DFT results

1. fcc Cu(110) covered by a random lattice gas of Cu adatoms at 0.25 monolayer coverage, mean over 2 configurations, 108 Å² surface unit cell: LAK + Boltzmann transport (remark: the same calculation in r2SCAN missed its lab check) complement of the specularity parameter, 1 - p (0 for specular scattering) 0.284, direction-averaged (ρ − ρ_bulk)·d per surface of a thick film 3.74 μΩ cm nm, (ρ_film − ρ_0)·t/2 for a thick film with two identical surfaces, j ∥ [1-10] 3.16 μΩ cm nm, (ρ_film − ρ_0)·t/2 for a thick film with two identical surfaces, j ∥ [001] 4.33 μΩ cm nm
2. fcc Ir(100) with one adsorbed Ir atom per cell, slab supercell with a 118 Å² surface area per side: r2SCAN + Boltzmann transport (remark: this method missed its lab check) complement of the specularity parameter, 1 - p (0 for specular scattering) 0.491, excess resistivity × film thickness per surface, thick-film limit 3.64 μΩ cm nm, diffuse electron scattering cross section per defect 26.6 Å², added resistivity × thickness versus the clean surface, scaled to one defect per nm² 1.97 μΩ cm nm